| Crystal | Space group | Case | Theory | Remark | Result |
|---|---|---|---|---|---|
| Al5 Ir1 Ti1 | No. 123 | v(Al) (q = 0) (12-fold site), supercell size: 28 atoms | DFT (r2SCAN) | - | mean outward shift of the defect site's first shell of neighbours -0.013 Å; largest shift of a host atom 0.112 Å |
| Cs4 Cu1 Rb1 Sb2 | No. 166 | Cu(Sb) (q = 0), supercell size: 32 atoms | DFT (r2SCAN) | - | mean outward shift of the defect site's first shell of neighbours 0.231 Å; largest shift of a host atom 0.657 Å |
| Pd4 Sb4 Zr3 | No. 1 | v(Zr) (q = 0) (8-fold site), supercell size: 33 atoms | DFT (r2SCAN) | - | mean outward shift of the defect site's first shell of neighbours -0.032 Å; largest shift of a host atom 0.144 Å |
| Ge2 Pd1 Rh1 Sr1 | No. 119 | v(Sr) (q = 0), supercell size: 25 atoms | DFT (r2SCAN) | - | mean outward shift of the defect site's first shell of neighbours -0.011 Å; largest shift of a host atom 0.042 Å |
| Al12 Sr1 | No. 139 | v(Al) (q = 0) (site 3 of 3), supercell size: 52 atoms | DFT (r2SCAN) | - | mean outward shift of the defect site's first shell of neighbours -0.013 Å; largest shift of a host atom 0.113 Å |
| Heusler NbCo2Al | - | Nb(Co) (q = 0), supercell size: 32 atoms | DFT (PBEsol) | - | mean outward shift of the defect site's first shell of neighbours 0.063 Å; largest shift of a host atom 0.070 Å |
| CeC3O6H3 | No. 160 | v(H) (q = 0), supercell size: 26 atoms | DFT (PBEsol) | - | mean outward shift of the defect site's first shell of neighbours 0.016 Å; largest shift of a host atom 0.128 Å |
| Ag2 Ge1 Pb1 S4 | No. 40 | Ge(Pb) (q = 0), supercell size: 32 atoms | DFT (r2SCAN) | - | mean outward shift of the defect site's first shell of neighbours -0.058 Å; largest shift of a host atom 0.694 Å |
| InGaAsSb | P1 | neutral As vacancy (next to 3 Ga and 1 In), 32-atom cell | DFT (r2SCAN) | doubtful: a label or description may not fit the structure that was computed | mean outward shift of the defect site's first shell of neighbours -0.575 Å |
| Ca1 Ge2 Ni1 Ru1 | No. 119 | Ni(Ge) (q = 0), supercell size: 25 atoms | DFT (r2SCAN) | - | mean outward shift of the defect site's first shell of neighbours -0.072 Å; largest shift of a host atom 0.122 Å |
| Ca2Pd3Zn | R-3m | neutral Ca vacancy, 24-atom cell | DFT (r2SCAN) | - | mean outward shift of the defect site's first shell of neighbours -0.057 Å; largest shift of a host atom 0.777 Å |
| MgCd2HgTe4 | Amm2 | neutral Te vacancy (next to 2 Cd and 2 Mg), 32-atom cell | DFT (r2SCAN) | - | mean outward shift of the defect site's first shell of neighbours -0.201 Å; largest shift of a host atom 0.895 Å |